Computed values

Calculations on HfPtCuZn (F-43m) (on the lattice of TaPtCuZn) with r²SCAN yield a density of states within about 0.2 eV of the Fermi energy of 0.495 states/eV per atom, a mean Fermi speed of 5.181 10⁵ m/s, a Drude plasma energy ħω_p averaged over directions of 5.090 eV and a ρ × λ (directional average) of 10.64 10⁻¹⁶ Ω m².
With LDA, we obtain for HfAuZn (P-6m2) a density of states within about 0.2 eV of the Fermi energy of 0.526 states/eV per atom and a mean Fermi speed of 5.838 10⁵ m/s.
Calculations on Ir1 Si2 Ti1 (Pmn2_1, No. 31) with LDA yield a density of states within about 0.2 eV of the Fermi energy of 0.530 states/eV per atom.
With HISS, we obtain for Al1 Co2 Si1 (Fm-3m, No. 225) a density of states within about 0.2 eV of the Fermi energy of 0.183 states/eV per atom, a spin polarisation of the electronic states near the Fermi level of 20.40 %, a G_Hill of 118.8 GPa, a Young's modulus E in the Hill approximation of 300.4 GPa, an elastic stiffness coefficient c11 of 352.4 GPa and an elastic stiffness coefficient c12 of 142.4 GPa.